Calculated properties

r2SCAN predicts that trigonal GeV$_{3}$C$_{3}$Sn (space group P3m1) (remark: doubtful: it includes the strain energy of another functional's geometry) has a formation energy per atom of 0.19 eV/atom.